yttrium scandium aluminum nitride (Y2ScAlN4) [P2/m, No. 10] / PBEsol / volume: 12 Å³ per atom